Calculated properties

Formula & Symmetry & System & Functional & Remark & Result \\
\hline
a-GaZnO (Ga:Zn = 2:1) & - & Ga atom (bonded to 4 O at 1.79 to 1.87 Å) (the lower in coupling of 2 such), pristine structure from quench run 4 & r²SCAN & such values missed their lab check; a learned potential made the glass & ⁷¹Ga quadrupole coupling C_Q (eQV_zz/h) 11.6 MHz; electric field gradient asymmetry parameter 0.85 \\
4H-SiC & No. 186 & Be$_\text{Si}$, 4H polytype, charge 0, spin 1, on the hexagonal site of Si, about Cs symmetry, nucleus: Si with 4 C at 1.87 to 1.90 Å, 1.87 Å from the atom with the most spin, mean of 2 alike, the higher in isotropic coupling's size of 2 such & HSE & - & site spin magnetisation (Voronoi-cell integration) 0.007 electrons; PAW-sphere s spin population of the atom -0.003 electrons; l = 1 component of the spin population in the atom's PAW sphere -0.001 electrons; atomic d spin population ρ$_{d}$ (PAW sphere) 0.009 electrons \\
(101) surface of α-cristobalite SiO$_{2}$ with 4.9 Q³ silanols/nm² & - & band of the Si-O stretch of OH bonded to Si (mixed with the motion of the slab's own bonds; 2 modes per cell) at the reacting site before the step O-HfCl3* + iPrOH → O-HfCl2(OiPr)* + HCl (earlier: HfCl4 binds at O-H and loses Cl as HCl), supercell cross-section 1.6 nm² & r²SCAN+rVV10 & - & mean internuclear distance r of the bonds taking part in the stretch 1.615 Å; longitudinal interatomic force constant (Cartesian IFC) of the bond 28.7 eV/Å²; relative contribution of the named vibration to the band 70 % \\
protonolysis reaction Al(CH$_{3}$)$_{2}$Cl(g) + H$_{2}$O$_{2}$(g) → Al(CH$_{3}$)(OOH)Cl(g) + CH$_{4}$(g) & - & - & transition-state theory with Eckart tunneling on CCSD(T)//ωB97X-D3(BJ) & the same calculation in ωB97M-V missed its lab check on rates & common logarithm of the high-pressure limiting rate coefficient in cm³ molecule⁻¹ s⁻¹ at 100 °C -14.7; common logarithm of the high-pressure limiting rate coefficient in cm³ molecule⁻¹ s⁻¹ at 200 °C -14.6; common logarithm of the high-pressure limiting rate coefficient in cm³ molecule⁻¹ s⁻¹ at 300 °C -14.5; common logarithm of the high-pressure limiting rate coefficient in cm³ molecule⁻¹ s⁻¹ at 400 °C -14.4 \\